First-principles data

## YZr2Al2 [P4/mbm, #127]
r2SCAN meta-GGA results
single-crystal elastic constant C11: 175 GPa
single-crystal elastic constant C12: 47.4 GPa
single-crystal elastic constant C13: 60.3 GPa
single-crystal elastic constant C33: 135 GPa
single-crystal elastic constant C44: 74.7 GPa
single-crystal elastic constant C66: 64.9 GPa

## InAl2CrS6 [C2/c, #15]
r2SCAN meta-GGA results
single-crystal elastic constant C11: 125 GPa
single-crystal elastic constant C12: 51.3 GPa
single-crystal elastic constant C13: 51.5 GPa
single-crystal elastic constant C22: 133 GPa
single-crystal elastic constant C23: 57.8 GPa
single-crystal elastic constant C33: 137 GPa

## CuTa2O6 [P-1]
r2SCAN meta-GGA results
single-crystal elastic constant C11: 269 GPa
single-crystal elastic constant C12: 91.4 GPa
single-crystal elastic constant C13: 68.6 GPa
single-crystal elastic constant C22: 225 GPa
single-crystal elastic constant C23: 90.8 GPa
single-crystal elastic constant C33: 182 GPa

## Sr2SnS4 [Ama2, #40]
r2SCAN+rVV10 results
single-crystal elastic constant C44: 18.9 GPa
single-crystal elastic constant C55: 15.9 GPa
single-crystal elastic constant C66: 21.8 GPa